DFT results

According to DFT (r2SCAN), the Σ5 (310)[001] symmetric tilt grain boundary in bcc Fe (remark: r2SCAN probably overstates its magnetism) has a shortest Fe-Fe distance of 2.37 Å.